First-principles data

Within AM05, the Pt-Ni-Cu-Al compound Pt3Ni2CuAl6 in #65 (under biaxial strain of -1.5% in the (001) plane) is found to have a density of states within about 0.4 eV of the Fermi level of 0.363 states/eV per atom.
TaW2SiMo2 in #139 was studied in r2SCAN+D3(BJ)-ATM, where its density of states within about 0.4 eV of the Fermi level equals 0.653 states/eV per atom.
Hf2ZrNbS8 in P3m1 (+0.8% uniaxial strain along [1-100]) was studied in optB88-vdW, where its density of states within about 0.4 eV of the Fermi level equals 0.238 states/eV per atom.
Ta8NiC4S8 in #166 (under biaxial strain of +0.5% in the (0001) plane) was studied in DFT-PBEsol, where its density of states within about 0.4 eV of the Fermi level equals 0.338 states/eV per atom, its spin polarisation near the Fermi level equals -7.45 %, its largest spin moment on one atom equals 0.506 μB, its energy relative to the unstrained cell equals 0.752 meV/atom and its mean in-plane stress, positive in tension equals 1.572 GPa.
Within DFT-r2SCAN, the Pr-Mn-Ir compound Pr2MnIr2 in #12 is found to have a density of states within about 0.4 eV of the Fermi level of 0.962 states/eV per atom, a spin polarisation near the Fermi level of 37.32 % and a largest spin moment on one atom of 3.741 μB.
Within DFT-r2SCAN, the Nb-Mn-Pt-Al compound NbMnPt4Al2 in #123 (remark: not the ground state) is found to have a density of states within about 0.4 eV of the Fermi level of 0.607 states/eV per atom and a largest spin moment on one atom of 3.951 μB.
Within WC, titanium niobium aluminum carbide (TiNbAlC) in #187 is found to have a density of states within about 0.4 eV of the Fermi level of 0.374 states/eV per atom.
Within DFT (LDA), CoSb3Se3S5 in #8 is found to have a density of states within about 0.4 eV of the Fermi level of 0.472 states/eV per atom.